DFT results

- Ta diffusion along the (10-12)[1-210] symmetric tilt grain boundary in hcp Ru: DFT (r2SCAN) (remark: this method missed its lab check) relative energy of substitutional Ta, referenced to the most stable Ta state there 0.00 eV, energy of the Ta–vacancy pair on the Ru lattice sites above the Ta ground-state configuration there 1.45 eV
- interface diffusion of Ta along the Cu(111)‖3C-SiC(111) coincidence interface (Si-terminated 3C-SiC), matched at 13:9 surface cells, rotated by 13.9°, SiC strained by -1.4% and -1.4%: DFT-PBEsol (remark: the same calculation in r2SCAN missed its lab check; an idealized interface) relative energy of substitutional Ta, referenced to the most stable Ta state there 0.00 eV, energy of the Ta–vacancy pair on the Cu lattice sites above the Ta ground-state configuration there 1.02 eV